{"compound": "H1 Se1 Y1", "space_group": "P-6m2, no. 187", "system": "Ca-for-Y substitution, +0.5% biaxial strain in the (0001) plane (indexed on the ordered cell), 1 in 8", "method": "TPSS", "remark": "doubtful: it includes the strain energy of another functional's geometry", "substitutional energy [eV]": 2.40}